crystal; symmetry; system; method; remark; result
WCo3; No. 187; dilute limit of As doping; r²SCAN; "it replaces W; Another defect let the crystal relax to a form that is 4 meV per atom lower, so the crystal may be unstable, though in a metal so small a gain may come from the sampling of k-points"; "heat of solution at saturation -1.39 eV; change of volume -2.1 Å³ per solute atom"
L10 CoPt; P4/mmm; dilute Ti solute; r²SCAN; it replaces Co; "heat of solution at saturation 0.52 eV; change of volume 4.1 Å³ per solute atom; solute moment -0.3 μB"
Co3Ga2Ge; No. 65; dilute limit of As doping; r²SCAN; it replaces Ge; "heat of solution at saturation 0.76 eV; change of volume 1.7 Å³ per solute atom"
PtGe2 (platinum digermanide); No. 58; dilute limit of Si doping; r²SCAN; it replaces Ge; "heat of solution at saturation 0.24 eV; change of volume -2.3 Å³ per solute atom"
TaAs; I41md; dilute Si solute; r²SCAN; it replaces As; "heat of solution at saturation 0.70 eV; change of volume -0.9 Å³ per solute atom"
ScHf4N5; No. 87; dilute O-on-N substitution (O_N); r²SCAN; -; "heat of solution at saturation 0.95 eV; change of volume 0.2 Å³ per solute atom"
Co2B (dicobalt boride); No. 140; dilute limit of Au doping; r²SCAN; it replaces Co; "heat of solution at saturation 2.39 eV; change of volume 7.8 Å³ per solute atom"
beta-V3S; -; dilute limit of Al doping; r²SCAN; it replaces S; "heat of solution at saturation 0.77 eV; change of volume 6.3 Å³ per solute atom"
ZrTi7N8; Fm-3m; dilute Al solute; r²SCAN; it replaces Zr; "heat of solution at saturation 0.54 eV; change of volume -7.4 Å³ per solute atom"
C49 titanium disilicide; -; dilute limit of La doping; r²SCAN; it replaces Ti; "heat of solution at saturation 3.86 eV; change of volume 24.4 Å³ per solute atom"
TiSi2-type titanium digermanide; -; dilute limit of Se doping; r²SCAN; it replaces Ge; "heat of solution at saturation 1.25 eV; change of volume 1.9 Å³ per solute atom"
Y5In2Bi2; Cmce; dilute Si solute; r²SCAN+rVV10; it replaces In; "heat of solution at saturation 0.25 eV; change of volume -10.8 Å³ per solute atom"